Task: estimate the r2SCAN+rVV10 result for MnAl₂Te₄ (No. 111).
Answer: average on-site plus induced spin moment μ_s per Mn 5 μ_B

Task: estimate the DFT-r2SCAN result for GdScO₃ (gadolinium scandium oxide) (No. 74).
Answer: average on-site plus induced spin moment μ_s per Gd 7 μ_B

Task: estimate the r2SCAN+U result for AgCuPO4 (I-4).
Answer: average on-site plus induced spin moment μ_s per Cu 1 μ_B

Q: What does r2SCAN+U give for Sc₂AlMoO₆ (No. 146)?
A: The average on-site plus induced spin moment μ_s per Mo is 3 μ_B.